Cu3Ag2Pd6 (R-3m) | PBEsol | bulk modulus: 176 GPa
Hf2STe3 (P-3m1) | MACE-MPA-0+D3(BJ) (machine-learned potential) | bulk modulus: 27 GPa
CuWTi (P4/nmm) | r²SCAN | bulk modulus: 194 GPa
Pb2NaRbAs2 (Cm) | PBEsol | bulk modulus: 23 GPa